Relaxed structures from a DFT study of CH2 adsorbed on Si-terminated NbSi2(10-12) precovered with 7.8 CH3 per nm²

They can include metastable forms and reference structures, such as a clean host or a free molecule. Learned potentials proposed many of the starting structures, and made any amorphous part.

A slab (C13H38Nb27Si60), relaxed in rev-vdW-DF2 with the first 45 atoms held:
138
Lattice="14.3393 0 0 -4.658 10.7008 0 0 0 25" pbc="T T F"
Si 10.837 1.617 6
Si 6.56 2.243 6.037
Si -0.275 5.184 6
Si 9.787 5.81 6.037
Si 2.952 8.751 6
Si -1.325 9.377 6.037
Si 13.782 0.504 6.487
Si 2.67 4.071 6.487
Si 5.897 7.638 6.487
Nb 8.364 0.541 6.881
Si 4.105 1.081 6.863
Nb 11.592 4.108 6.881
Si 7.332 4.648 6.863
Nb 0.479 7.674 6.881
Si 10.559 8.215 6.863
Nb 0.284 2.986 7.313
Nb 3.511 6.553 7.313
Nb 6.738 10.12 7.313
Nb 1.702 0.082 7.744
Nb 4.929 3.648 7.744
Nb 8.156 7.215 7.744
Si 9.119 3.031 7.763
Si -1.993 6.598 7.763
Si 1.234 10.165 7.763
Si 12.238 1.901 8.138
Si 1.126 5.468 8.138
Si 4.353 9.035 8.138
Si 6.803 2.023 8.588
Si 2.526 2.649 8.626
Si 10.03 5.59 8.588
Si 5.753 6.216 8.626
Si -1.082 9.157 8.588
Si 8.981 9.783 8.626
Si 9.748 0.911 9.076
Si -1.364 4.478 9.076
Si 1.863 8.045 9.076
Nb 4.331 0.947 9.47
Si 0.071 1.487 9.451
Nb 7.558 4.514 9.47
Si 3.298 5.054 9.451
Nb 10.785 8.081 9.47
Si 6.525 8.621 9.451
Nb 10.589 3.393 9.901
Nb -0.523 6.96 9.901
Nb 2.704 10.526 9.901
Si 5.085 3.438 10.344
Nb 0.896 4.042 10.294
Si 8.313 7.01 10.317
Nb 4.116 7.617 10.281
Si -2.803 10.588 10.319
Nb 12.005 0.515 10.398
Si 8.205 2.294 10.705
Si 11.456 5.844 10.66
Si 0.326 9.433 10.703
Si 9.242 9.566 11.091
Si 5.982 6.023 11.242
Si 1.721 6.633 11.162
Si 4.945 10.238 11.165
Si 2.73 2.438 11.297
Si 12.798 3.021 11.292
Si 8.94 4.916 11.723
Si -2.178 8.47 11.735
Si 5.691 1.352 11.845
Nb 0.319 1.338 11.946
Nb 3.515 4.958 12.021
Si 10.354 1.915 12.067
Si -0.76 5.428 12.119
Nb 6.747 8.588 12.062
Si 2.496 9.076 12.223
Nb 3.331 0.172 12.404
Nb 6.604 3.804 12.401
Nb 9.82 7.362 12.373
Nb 8.007 0.855 12.833
Si 1.175 4.077 12.841
Nb 11.16 4.44 12.784
Si 4.413 7.649 12.812
Nb 0.097 7.945 12.79
Si 12.393 0.28 13.09
Si 7.498 6.345 13.217
Si -3.746 9.839 13.246
Si 4.237 2.745 13.293
Si -2.247 6.743 13.545
Si 8.893 3.124 13.71
Si 0.943 10.262 13.71
Si 5.025 9.779 13.756
H 0.285 1.779 13.998
H 4.21 5.379 13.953
Si 1.774 6.255 13.958
C 3.7 6.41 14.02
Si 8.429 8.657 14.066
C 0.593 2.85 14.193
H 6.327 4.369 14.533
H 2.885 0.152 14.627
H 12.191 2.276 14.588
H -0.288 3.286 14.685
C 6.772 5.397 14.727
C 12.068 1.196 14.769
H 10.793 4.859 14.818
C -2.766 10.352 14.838
H 1.401 2.767 14.932
H -0.365 7.993 14.942
H 7.689 0.944 14.979
C 9.979 4.1 15.035
H 5.937 5.973 15.147
H 3.947 6.667 15.063
C -1.276 7.327 15.082
H 11.074 1.038 15.203
C 8.317 1.852 15.168
C 4.138 2.685 15.219
H 1.308 0.419 15.366
H 12.83 0.894 15.508
H 7.512 5.236 15.52
H -2.527 9.548 15.542
H 3.268 2.146 15.619
H 5.039 2.184 15.599
H 4.128 3.709 15.623
H 9.301 4.726 15.63
H -0.909 6.446 15.62
C 5 9.323 15.634
C 1.054 10.282 15.643
H 7.645 2.52 15.734
H 10.431 3.346 15.693
H 9.13 1.524 15.828
C 1.526 5.585 15.758
H -1.924 7.899 15.757
H 5.53 8.379 15.826
H 0.561 5.091 15.934
H 1.73 9.461 15.934
H 2.321 4.872 16.023
C 8.35 8.673 15.969
H 3.952 9.215 15.959
H 6.077 0.504 16.111
H 0.059 10.061 16.06
H 7.889 7.741 16.332
H 5.458 10.101 16.265
H 1.595 6.444 16.447
H 9.377 8.716 16.364
H 7.778 9.517 16.377

A slab (C13H38Nb27Si60), relaxed in rev-vdW-DF2 with the first 45 atoms held:
138
Lattice="14.3393 0 0 -4.658 10.7008 0 0 0 25" pbc="T T F"
Si 10.837 1.617 6
Si 6.56 2.243 6.037
Si -0.275 5.184 6
Si 9.787 5.81 6.037
Si 2.952 8.751 6
Si -1.325 9.377 6.037
Si 13.782 0.504 6.487
Si 2.67 4.071 6.487
Si 5.897 7.638 6.487
Nb 8.364 0.541 6.881
Si 4.105 1.081 6.863
Nb 11.592 4.108 6.881
Si 7.332 4.648 6.863
Nb 0.479 7.674 6.881
Si 10.559 8.215 6.863
Nb 0.284 2.986 7.313
Nb 3.511 6.553 7.313
Nb 6.738 10.12 7.313
Nb 1.702 0.082 7.744
Nb 4.929 3.648 7.744
Nb 8.156 7.215 7.744
Si 9.119 3.031 7.763
Si -1.993 6.598 7.763
Si 1.234 10.165 7.763
Si 12.238 1.901 8.138
Si 1.126 5.468 8.138
Si 4.353 9.035 8.138
Si 6.803 2.023 8.588
Si 2.526 2.649 8.626
Si 10.03 5.59 8.588
Si 5.753 6.216 8.626
Si -1.082 9.157 8.588
Si 8.981 9.783 8.626
Si 9.748 0.911 9.076
Si -1.364 4.478 9.076
Si 1.863 8.045 9.076
Nb 4.331 0.947 9.47
Si 0.071 1.487 9.451
Nb 7.558 4.514 9.47
Si 3.298 5.054 9.451
Nb 10.785 8.081 9.47
Si 6.525 8.621 9.451
Nb 10.589 3.393 9.901
Nb -0.523 6.96 9.901
Nb 2.704 10.526 9.901
Nb 12.014 0.495 10.295
Si 5.054 3.445 10.346
Si 8.319 6.992 10.31
Nb 4.128 7.632 10.303
Si -2.77 10.609 10.342
Nb 0.911 4.069 10.384
Si 8.195 2.293 10.686
Si 11.417 5.864 10.666
Si 0.316 9.412 10.707
Si 1.736 6.665 11.136
Si 4.967 10.225 11.124
Si 5.983 6.024 11.229
Si 9.188 9.556 11.22
Si 12.841 3.065 11.272
Si 2.658 2.489 11.496
Si 5.634 1.37 11.827
Si 8.92 4.904 11.782
Si -2.181 8.487 11.762
Nb 0.234 1.31 11.988
Nb 3.567 5.015 11.97
Si -0.792 5.43 12.04
Nb 6.782 8.561 11.955
Si 10.389 1.9 12.117
Si 2.507 9.007 12.085
Nb 6.598 3.785 12.384
Nb 9.812 7.322 12.399
Nb 3.309 0.171 12.55
Nb 7.962 0.79 12.767
Nb 11.165 4.445 12.795
Si 12.08 0.365 12.929
Si 4.525 7.828 12.857
Nb 0.143 7.904 12.857
Si 1.258 5.047 13.203
Si 7.447 6.354 13.173
Si -3.741 9.848 13.18
Si 4.253 2.877 13.362
Si -2.23 6.717 13.502
Si 1.013 10.278 13.549
Si 8.897 3.047 13.61
Si 5.354 10.066 13.795
H 3.925 5.533 13.998
C 3.809 6.664 14.155
Si -0.738 1.701 14.342
H -1.471 4.096 14.257
H 11.448 2.916 14.447
Si 2.019 7.22 14.433
H 6.45 4.298 14.54
H 9.557 7.75 14.493
C 9.819 8.85 14.631
C 6.846 5.352 14.691
C 12.468 3.198 14.778
C 2.997 0.162 14.892
H 7.639 0.828 14.868
H 1.093 3.217 14.891
H -0.47 8.137 14.909
H 8.859 9.31 14.902
C 6.675 0.235 15.042
C 1.088 4.318 14.982
C -1.306 7.375 15.04
H 2.236 0.927 15.11
H 4.38 6.812 15.088
H 6.024 5.873 15.195
C 4.184 3.003 15.284
H -2.029 9.92 15.32
H 7.677 5.243 15.397
H 3.893 0.418 15.474
C 9.227 3.311 15.498
H 0.192 4.636 15.531
H 10.483 8.838 15.507
H 6.067 0.919 15.647
H 4.281 4.064 15.559
H 1.975 4.597 15.567
H -0.888 6.544 15.624
H 3.254 2.617 15.716
H -2.008 7.936 15.673
C 5.609 9.685 15.664
H 2.34 10.097 15.672
H 5.022 2.47 15.755
H 9.882 2.496 15.841
H 12.402 3.457 15.846
H 9.7 4.268 15.774
H 6.456 9 15.824
H 8.272 3.223 16.04
C 13.842 0.995 16.107
H 4.706 9.234 16.106
H 0.273 0.222 16.195
H 5.807 10.623 16.21
C 1.952 7.442 16.329
H 12.898 0.611 16.526
H 2.788 8.088 16.645
H -0.185 1.846 16.736
H 1.017 7.889 16.694
H 2.097 6.473 16.833

A slab (C13H38Nb27Si60), relaxed in rev-vdW-DF2 with the first 45 atoms held:
138
Lattice="14.3393 0 0 -4.658 10.7008 0 0 0 25" pbc="T T F"
Si 10.837 1.617 6
Si 6.56 2.243 6.037
Si -0.275 5.184 6
Si 9.787 5.81 6.037
Si 2.952 8.751 6
Si -1.325 9.377 6.037
Si 13.782 0.504 6.487
Si 2.67 4.071 6.487
Si 5.897 7.638 6.487
Nb 8.364 0.541 6.881
Si 4.105 1.081 6.863
Nb 11.592 4.108 6.881
Si 7.332 4.648 6.863
Nb 0.479 7.674 6.881
Si 10.559 8.215 6.863
Nb 0.284 2.986 7.313
Nb 3.511 6.553 7.313
Nb 6.738 10.12 7.313
Nb 1.702 0.082 7.744
Nb 4.929 3.648 7.744
Nb 8.156 7.215 7.744
Si 9.119 3.031 7.763
Si -1.993 6.598 7.763
Si 1.234 10.165 7.763
Si 12.238 1.901 8.138
Si 1.126 5.468 8.138
Si 4.353 9.035 8.138
Si 6.803 2.023 8.588
Si 2.526 2.649 8.626
Si 10.03 5.59 8.588
Si 5.753 6.216 8.626
Si -1.082 9.157 8.588
Si 8.981 9.783 8.626
Si 9.748 0.911 9.076
Si -1.364 4.478 9.076
Si 1.863 8.045 9.076
Nb 4.331 0.947 9.47
Si 0.071 1.487 9.451
Nb 7.558 4.514 9.47
Si 3.298 5.054 9.451
Nb 10.785 8.081 9.47
Si 6.525 8.621 9.451
Nb 10.589 3.393 9.901
Nb -0.523 6.96 9.901
Nb 2.704 10.526 9.901
Si 5.085 3.412 10.323
Nb 0.898 4.072 10.306
Si 8.319 6.99 10.315
Nb 4.115 7.63 10.305
Si -2.835 10.571 10.28
Nb 12.008 0.513 10.402
Si 8.215 2.283 10.655
Si 11.449 5.837 10.734
Si 0.281 9.43 10.672
Si 12.857 3.101 11.124
Si 5.956 6.004 11.133
Si 2.784 2.47 11.174
Si 1.806 6.639 11.174
Si 4.985 10.233 11.228
Si 9.118 9.566 11.364
Si 5.706 1.323 11.672
Si 9.001 4.864 11.794
Si -2.237 8.478 11.78
Nb 0.371 1.426 11.976
Nb 6.71 8.418 11.988
Si 10.285 1.944 12.127
Nb 3.617 4.914 12.09
Si 2.359 9.057 12.094
Si -0.649 5.438 12.211
Nb 3.279 0.207 12.311
Nb 6.613 3.79 12.337
Nb 9.766 7.289 12.415
Nb 7.914 0.846 12.771
Nb 0.072 7.96 12.767
Si 1.238 3.89 12.883
Nb 11.33 4.335 12.954
Si 12.367 1.172 13.087
Si 7.456 6.196 13.252
Si 4.395 9.084 13.271
Si -3.712 9.91 13.284
Si -2.226 6.773 13.54
Si 4.851 6.785 13.606
Si 0.827 10.376 13.609
Si 3.297 2.48 13.715
Si 8.804 3.157 13.734
Si 1.864 6.253 13.733
C 4.79 3.674 13.783
H 5.619 2.89 13.897
Si -0.813 3.155 13.915
H 6.976 9.861 14.47
H 9.513 7.219 14.595
C 11.805 0.239 14.655
H 4.793 4.205 14.747
C 8.509 6.726 14.788
H 8.407 0.379 14.933
H -0.191 7.905 14.858
C 4.048 9.993 14.938
H 10.867 0.679 15.017
C -1.256 7.518 15.021
C -4.076 9.697 15.162
C 11.339 4.509 15.29
H 9.197 9.497 15.32
H 12.561 0.335 15.444
H 8.762 5.887 15.446
H 7.941 7.476 15.354
H 3.22 9.437 15.397
C 5.553 0.219 15.461
C 5.14 6.772 15.523
H -1.761 8.361 15.503
H 5.896 1.256 15.599
C 2.798 2.384 15.572
H 10.55 5.207 15.604
C 1.874 5.974 15.641
H -3.529 8.864 15.618
H 4.916 9.958 15.608
C 8.611 3.061 15.651
H -3.818 10.62 15.702
H 2.27 1.444 15.781
C -0.512 2.756 15.761
H 11.117 3.537 15.752
H -2.071 4.864 15.757
H -1.1 6.717 15.758
H 5.852 7.566 15.789
H 4.535 0.137 15.869
H 0.172 1.906 15.852
H 7.581 2.741 15.868
H 2.176 3.217 15.915
H 0.908 5.543 15.946
H 5.561 5.814 15.87
H 2.675 5.303 15.977
H 9.303 2.319 16.082
H 4.209 6.958 16.073
H 1.547 10.262 16.053
H 3.733 2.388 16.152
H 8.793 4.012 16.169
H 1.981 6.943 16.155
H 12.883 2.51 16.264
H -0.065 3.609 16.292

A slab (C13H38Nb27Si60), relaxed in rev-vdW-DF2 with the first 45 atoms held:
138
Lattice="14.3393 0 0 -4.658 10.7008 0 0 0 25" pbc="T T F"
Si 10.837 1.617 6
Si 6.56 2.243 6.037
Si -0.275 5.184 6
Si 9.787 5.81 6.037
Si 2.952 8.751 6
Si -1.325 9.377 6.037
Si 13.782 0.504 6.487
Si 2.67 4.071 6.487
Si 5.897 7.638 6.487
Nb 8.364 0.541 6.881
Si 4.105 1.081 6.863
Nb 11.592 4.108 6.881
Si 7.332 4.648 6.863
Nb 0.479 7.674 6.881
Si 10.559 8.215 6.863
Nb 0.284 2.986 7.313
Nb 3.511 6.553 7.313
Nb 6.738 10.12 7.313
Nb 1.702 0.082 7.744
Nb 4.929 3.648 7.744
Nb 8.156 7.215 7.744
Si 9.119 3.031 7.763
Si -1.993 6.598 7.763
Si 1.234 10.165 7.763
Si 12.238 1.901 8.138
Si 1.126 5.468 8.138
Si 4.353 9.035 8.138
Si 6.803 2.023 8.588
Si 2.526 2.649 8.626
Si 10.03 5.59 8.588
Si 5.753 6.216 8.626
Si -1.082 9.157 8.588
Si 8.981 9.783 8.626
Si 9.748 0.911 9.076
Si -1.364 4.478 9.076
Si 1.863 8.045 9.076
Nb 4.331 0.947 9.47
Si 0.071 1.487 9.451
Nb 7.558 4.514 9.47
Si 3.298 5.054 9.451
Nb 10.785 8.081 9.47
Si 6.525 8.621 9.451
Nb 10.589 3.393 9.901
Nb -0.523 6.96 9.901
Nb 2.704 10.526 9.901
Nb 12.016 0.498 10.284
Si 5.077 3.466 10.332
Nb 0.894 4.041 10.307
Si 8.317 7.002 10.319
Nb 4.116 7.615 10.292
Si -2.799 10.578 10.322
Si 8.211 2.306 10.68
Si 11.432 5.863 10.689
Si 0.317 9.42 10.669
Si 4.976 10.195 11.117
Si 12.845 3.097 11.179
Si 5.979 6.017 11.232
Si 1.72 6.64 11.182
Si 2.721 2.443 11.292
Si 9.178 9.566 11.271
Si 5.733 1.353 11.76
Si 8.885 4.928 11.77
Si -2.22 8.442 11.806
Nb 0.269 1.405 12.038
Nb 3.53 4.967 12.002
Nb 6.756 8.497 11.971
Si 10.42 1.838 12.124
Si 2.5 9.011 12.084
Si -0.738 5.448 12.214
Nb 3.386 0.172 12.363
Nb 6.57 3.776 12.401
Nb 9.799 7.311 12.399
Nb 8.057 0.811 12.77
Nb 11.166 4.386 12.765
Nb 0.101 8.022 12.78
Si 12.23 0.151 12.859
Si 1.226 4.138 12.888
Si 4.438 7.794 12.884
Si 4.227 2.721 13.274
Si -3.689 9.905 13.258
Si 7.496 6.416 13.407
Si 8.892 3.139 13.509
Si 1.09 10.313 13.558
Si 12.432 2.316 13.734
Si -2.21 6.668 13.691
Si 5.336 9.999 13.781
H 4.176 5.494 13.936
Si 1.741 6.354 13.994
C 3.671 6.523 14.039
H 0.735 1.742 14.087
C 0.928 2.846 14.269
H 6.018 4.324 14.395
H -1.516 10.263 14.432
H 9.599 7.778 14.535
H -0.745 8.68 14.648
C -0.502 9.784 14.592
C 6.604 5.246 14.681
H 1.869 2.808 14.835
C 8.751 7.094 14.784
H 7.799 0.765 14.934
H 10.759 4.449 14.897
H 0.147 3.2 14.952
C 9.814 3.829 15.042
C 6.836 0.19 15.051
H 3.923 6.727 15.095
C 4.175 2.614 15.217
H 5.834 5.856 15.175
C -3.893 9.901 15.184
H 8.056 7.762 15.319
H 7.316 4.921 15.447
H 9.154 6.355 15.484
H 9.381 9.84 15.452
H 1.16 0.146 15.591
H 3.593 1.774 15.623
C 12.495 1.959 15.638
H 5.207 2.526 15.589
H 3.769 3.55 15.63
H 9.173 4.477 15.65
C -2.114 6.719 15.625
H 2.464 9.972 15.587
H -0.229 10.062 15.621
H 6.225 0.823 15.707
H 10.132 2.979 15.659
H -3.368 9.071 15.679
C 5.552 9.612 15.659
C 1.453 5.71 15.789
H 13.356 1.324 15.886
H 11.588 1.412 15.936
H 0.436 5.323 15.937
H -1.623 5.787 15.942
H 6.59 9.336 15.896
H 4.9 8.773 15.957
H 2.172 4.934 16.096
H 11.212 6.72 16.055
H -1.556 7.557 16.066
H 12.552 2.885 16.232
H 5.273 10.482 16.275
H 1.581 6.575 16.463

A slab (C13H38Nb27Si60), relaxed in rev-vdW-DF2 with the first 45 atoms held:
138
Lattice="14.3393 0 0 -4.658 10.7008 0 0 0 25" pbc="T T F"
Si 10.837 1.617 6
Si 6.56 2.243 6.037
Si -0.275 5.184 6
Si 9.787 5.81 6.037
Si 2.952 8.751 6
Si -1.325 9.377 6.037
Si 13.782 0.504 6.487
Si 2.67 4.071 6.487
Si 5.897 7.638 6.487
Nb 8.364 0.541 6.881
Si 4.105 1.081 6.863
Nb 11.592 4.108 6.881
Si 7.332 4.648 6.863
Nb 0.479 7.674 6.881
Si 10.559 8.215 6.863
Nb 0.284 2.986 7.313
Nb 3.511 6.553 7.313
Nb 6.738 10.12 7.313
Nb 1.702 0.082 7.744
Nb 4.929 3.648 7.744
Nb 8.156 7.215 7.744
Si 9.119 3.031 7.763
Si -1.993 6.598 7.763
Si 1.234 10.165 7.763
Si 12.238 1.901 8.138
Si 1.126 5.468 8.138
Si 4.353 9.035 8.138
Si 6.803 2.023 8.588
Si 2.526 2.649 8.626
Si 10.03 5.59 8.588
Si 5.753 6.216 8.626
Si -1.082 9.157 8.588
Si 8.981 9.783 8.626
Si 9.748 0.911 9.076
Si -1.364 4.478 9.076
Si 1.863 8.045 9.076
Nb 4.331 0.947 9.47
Si 0.071 1.487 9.451
Nb 7.558 4.514 9.47
Si 3.298 5.054 9.451
Nb 10.785 8.081 9.47
Si 6.525 8.621 9.451
Nb 10.589 3.393 9.901
Nb -0.523 6.96 9.901
Nb 2.704 10.526 9.901
Si 5.084 3.438 10.344
Nb 0.896 4.042 10.294
Si 8.313 7.01 10.317
Nb 4.116 7.617 10.28
Si -2.803 10.588 10.319
Nb 12.005 0.515 10.398
Si 8.205 2.294 10.705
Si 11.456 5.844 10.66
Si 0.327 9.433 10.703
Si 9.241 9.566 11.091
Si 5.982 6.022 11.242
Si 1.721 6.633 11.162
Si 4.945 10.238 11.164
Si 2.729 2.437 11.298
Si 12.798 3.022 11.292
Si 8.939 4.916 11.724
Si -2.178 8.47 11.735
Si 5.691 1.351 11.845
Nb 0.318 1.338 11.946
Nb 3.515 4.958 12.021
Si 10.355 1.916 12.068
Si -0.76 5.428 12.118
Nb 6.746 8.588 12.063
Si 2.497 9.076 12.223
Nb 3.331 0.172 12.404
Nb 6.604 3.803 12.401
Nb 9.82 7.362 12.373
Nb 8.008 0.855 12.833
Si 1.174 4.077 12.841
Nb 11.16 4.44 12.783
Si 4.412 7.646 12.81
Nb 0.097 7.945 12.79
Si 12.391 0.279 13.091
Si 7.499 6.345 13.217
Si -3.745 9.839 13.245
Si 4.237 2.744 13.293
Si -2.246 6.743 13.545
Si 8.894 3.123 13.712
Si 0.944 10.263 13.71
Si 5.021 9.775 13.756
H 0.285 1.779 13.999
H 4.211 5.377 13.953
Si 1.774 6.255 13.958
C 3.7 6.408 14.019
Si 8.429 8.658 14.067
C 0.589 2.851 14.193
H 6.33 4.37 14.534
H 2.889 0.152 14.624
H 12.185 2.272 14.594
H -0.294 3.287 14.681
C 6.773 5.399 14.728
C 12.066 1.191 14.773
H 10.791 4.86 14.817
C -2.763 10.353 14.836
H 1.396 2.77 14.935
H -0.366 7.995 14.942
H 7.69 0.942 14.979
C 9.978 4.101 15.036
H 5.937 5.974 15.147
H 3.947 6.666 15.062
C -1.276 7.328 15.082
H 11.071 1.03 15.206
C 8.316 1.852 15.169
C 4.137 2.685 15.218
H 1.312 0.421 15.364
H 12.828 0.888 15.51
H 7.512 5.24 15.522
H -2.522 9.55 15.54
H 3.263 2.152 15.619
H 5.035 2.178 15.598
H 4.135 3.709 15.623
H 9.299 4.729 15.627
H -0.907 6.447 15.62
C 4.99 9.315 15.633
C 1.052 10.282 15.643
H 7.642 2.518 15.735
H 10.429 3.35 15.697
H 9.129 1.527 15.83
C 1.527 5.584 15.758
H -1.924 7.899 15.757
H 5.539 8.383 15.828
H 0.562 5.092 15.936
H 3.941 9.182 15.945
H 1.721 9.456 15.936
H 2.322 4.871 16.022
C 8.349 8.68 15.97
H 6.081 0.501 16.112
H 0.055 10.069 16.06
H 7.943 7.724 16.337
H 5.422 10.102 16.27
H 1.599 6.444 16.448
H 9.373 8.782 16.363
H 7.732 9.492 16.374

A slab (C12H36Nb27Si60), relaxed in rev-vdW-DF2 with the first 45 atoms held:
135
Lattice="14.3393 0 0 -4.658 10.7008 0 0 0 25" pbc="T T F"
Si 10.837 1.617 6
Si 6.56 2.243 6.037
Si -0.275 5.184 6
Si 9.787 5.81 6.037
Si 2.952 8.751 6
Si -1.325 9.377 6.037
Si 13.782 0.504 6.487
Si 2.67 4.071 6.487
Si 5.897 7.638 6.487
Nb 8.364 0.541 6.881
Si 4.105 1.081 6.863
Nb 11.592 4.108 6.881
Si 7.332 4.648 6.863
Nb 0.479 7.674 6.881
Si 10.559 8.215 6.863
Nb 0.284 2.986 7.313
Nb 3.511 6.553 7.313
Nb 6.738 10.12 7.313
Nb 1.702 0.082 7.744
Nb 4.929 3.648 7.744
Nb 8.156 7.215 7.744
Si 9.119 3.031 7.763
Si -1.993 6.598 7.763
Si 1.234 10.165 7.763
Si 12.238 1.901 8.138
Si 1.126 5.468 8.138
Si 4.353 9.035 8.138
Si 6.803 2.023 8.588
Si 2.526 2.649 8.626
Si 10.03 5.59 8.588
Si 5.753 6.216 8.626
Si -1.082 9.157 8.588
Si 8.981 9.783 8.626
Si 9.748 0.911 9.076
Si -1.364 4.478 9.076
Si 1.863 8.045 9.076
Nb 4.331 0.947 9.47
Si 0.071 1.487 9.451
Nb 7.558 4.514 9.47
Si 3.298 5.054 9.451
Nb 10.785 8.081 9.47
Si 6.525 8.621 9.451
Nb 10.589 3.393 9.901
Nb -0.523 6.96 9.901
Nb 2.704 10.526 9.901
Nb 12.009 0.487 10.293
Si 5.057 3.433 10.335
Si 8.32 6.999 10.316
Nb 4.133 7.645 10.283
Si -2.772 10.597 10.345
Nb 0.913 4.066 10.405
Si 8.194 2.292 10.686
Si 11.423 5.864 10.676
Si 0.327 9.419 10.715
Si 1.748 6.673 11.099
Si 4.952 10.211 11.133
Si 5.966 6.012 11.219
Si 9.162 9.541 11.243
Si 12.836 3.054 11.28
Si 2.667 2.461 11.48
Si 5.625 1.36 11.845
Si 8.917 4.896 11.788
Si -2.161 8.468 11.775
Nb 0.234 1.299 11.987
Nb 3.571 5.026 11.954
Si -0.77 5.438 12.043
Nb 6.735 8.534 11.973
Si 10.38 1.896 12.133
Si 2.546 8.998 12.121
Nb 6.58 3.79 12.379
Nb 9.822 7.309 12.412
Nb 3.312 0.152 12.553
Nb 7.954 0.803 12.773
Nb 11.168 4.44 12.809
Si 4.451 7.583 12.846
Nb 0.178 7.88 12.835
Si 12.051 0.322 12.928
Si 1.293 4.983 13.229
Si 7.425 6.336 13.171
Si -3.736 9.831 13.18
Si 4.24 2.901 13.352
Si -2.184 6.708 13.533
Si 1.033 10.255 13.549
Si 8.871 3.076 13.603
Si 5.249 9.973 13.765
Si 2.456 6.998 13.962
H -1.507 4.03 14.233
Si 13.572 1.641 14.338
H 11.414 2.847 14.447
H 9.559 7.728 14.496
H 6.392 4.32 14.556
C 9.84 8.824 14.635
C 6.684 5.406 14.678
C 12.433 3.136 14.767
C 3.015 0.147 14.888
H 7.632 0.814 14.89
H 1.053 3.163 14.919
H -0.258 7.978 14.927
H 8.889 9.289 14.931
C 1.022 4.262 14.989
H 5.757 5.914 14.982
C 6.661 0.231 15.053
H 2.231 0.887 15.114
C -1.188 7.325 15.056
C 4.137 3.03 15.267
H -1.977 9.892 15.313
H 3.905 0.432 15.463
C 9.22 3.491 15.457
H 4.174 4.103 15.507
H 0.09 4.567 15.479
H 7.401 5.407 15.511
H -3.816 8.797 15.496
H 6.042 0.921 15.642
H 9.709 4.462 15.644
H 1.863 4.576 15.617
H -0.848 6.458 15.64
C 5.578 9.666 15.633
H 3.227 2.602 15.699
H -1.82 7.958 15.693
H 2.309 10.089 15.689
H 5.004 2.555 15.75
H 12.382 3.411 15.832
H 6.323 8.87 15.788
H 9.856 2.698 15.878
C 2.766 6.991 15.85
H 8.264 3.474 16.002
C 13.832 0.951 16.106
H 5.963 10.599 16.078
H 0.289 0.205 16.197
H 3.533 6.262 16.156
H 3.117 7.988 16.154
H 4.657 9.397 16.173
H 1.839 6.776 16.402
H 12.902 0.534 16.526
H -0.226 1.813 16.733
